Rb2Cd2TeO6 [C2/m]
functional: r2SCAN
average atomic basin volume of rubidium from Bader analysis: 24.2 Å³
average atomic basin volume of cadmium from Bader analysis: 15.2 Å³
average atomic basin volume of tellurium from Bader analysis: 8.9 Å³
average atomic basin volume of oxygen from Bader analysis: 15.0 Å³

Ruddlesden-Popper SrLa₂Al₂O₇
functional: r2SCAN
elastic modulus c11: 292 GPa
elastic modulus c12: 120 GPa
elastic modulus c13: 136 GPa
elastic modulus c33: 230 GPa
elastic modulus c44: 118 GPa
elastic modulus c66: 138 GPa

Cs₃Co₂F₉ [C2/c]
functional: r²SCAN+U
electron occupation of the 5p subshell per cesium atom: 6.0
occupied Cs 5p band centre relative to the VBM: -4.96 eV
electron occupation of the 3d subshell per cobalt atom: 6.6
occupied Co 3d band centre relative to the VBM: -4.38 eV
electron occupation of the 2p subshell per fluorine atom: 5.7
occupied F 2p band centre relative to the VBM: -2.12 eV

SrCuIrO6 [C2]
functional: r2SCAN
magnitude of the Cu quadrupole coupling constant: 81.1 MHz
highest NQR transition frequency for Cu: 40.6 MHz

Mn₂Pd₃ [I4/mmm]
functional: r2SCAN
average atomic basin volume of manganese from Bader analysis: 11.2 Å³
average atomic basin volume of palladium from Bader analysis: 17.2 Å³

LaAu₂Ge₃ [I4/mmm]
functional: r2SCAN
calculated band-gap energy: 0.00 eV

Mn₅Si₃ [I4/mcm]
functional: r2SCAN
total magnetic moment per atom: 0.00 μ_B/atom

Ti3NiBi [P21/m]
functional: r2SCAN
V_zz(Ni): 4.43 ×10²¹ V/m²
quadrupole asymmetry parameter for nickel: 0.45
magnitude of the Ni quadrupole coupling constant: 17.4 MHz
highest NQR transition frequency for Ni: 8.97 MHz
V_zz(Bi): 16.5 ×10²¹ V/m²
quadrupole asymmetry parameter for bismuth: 0.43

K₂Pd₃PaS₆ [Fmmm]
functional: r2SCAN
density of states at the Fermi energy: 0.47 per eV per atom

VFe4Ga [Cmmm]
functional: r2SCAN
total magnetic moment per atom: 1.38 μ_B/atom

InGaSn₃ [P2₁/m]
functional: r2SCAN
hyperbolic spectral bandwidth Δ(ħω): 0.00 eV
interband ε_2 averaged over 800–2500 nm: 91

La₂RuN₃ [Immm]
functional: r2SCAN
Néel transition temperature: 285 K
magnetic ordering temperature in the mean-field approximation: 710 K
Weiss constant θ: -383 K
magnon bandwidth: 226 meV
maximum magnon velocity v_max: 120 km/s

Nb₄Mn₂Si₅ [Ibam]
functional: r2SCAN
unscreened plasma frequency: 1.99 eV
Fermi-surface rms average of v_F: 2.36 ×10⁵ m/s
ρ_0 × λ: 31.9 ×10⁻¹⁶ Ω m²
ħω_p,min: 1.21 eV
maximum plasma frequency: 2.37 eV
ρλ along the most favorable axis: 23.9 ×10⁻¹⁶ Ω m²

V₅Mn₄Rh [P4/mmm]
functional: r2SCAN
density of states at the Fermi energy: 0.59 per eV per atom

TiTaNiPt [P4mm]
functional: r2SCAN
hyperbolic spectral bandwidth Δ(ħω): 0.00 eV
interband ε_2 averaged over 800–2500 nm: 42

C₁₀H₁₀Cl₂N₂Si [P-1]
functional: r²SCAN+rVV10
V_zz(Si): 7.13 ×10²¹ V/m²
quadrupole asymmetry parameter for silicon: 0.73